First-principles data

Compound & Symmetry & Theory & Sommerfeld coefficient γ in r2SCAN [mJ/(mol K²)] \\
\hline
SnGaO$_{2}$ & R$\bar{3}$m, no. 166 & r²SCAN with the coupling to phonons & 1.31 \\